Simulation summary

r2SCAN run on Na3AgC2O6 (space group P-6m2) (remark: doubtful: the cell and its end members may not have kept one structure) finished: alloy formation enthalpy from the P63/mmc parent compounds Na2CO3 and Ag2CO3 = -13.57 meV per atom